formula  system  functional  remark  infrared intensity (per cell, summed over both in-plane directions) [km/mol]
(101) surface of α-cristobalite SiO2 with 4.9 Q³ silanols/nm²  band of the antisymmetric C-H stretch of CH3 bonded to C (6 modes per cell) at the reacting site after the step O-H* + Hf(OEt)4 → O-Hf(OEt)3* + EtOH, 1.6 nm² cell  GGA-PBEsol  not checked against measurements; the product may have lower forms; rough, from few k-points  89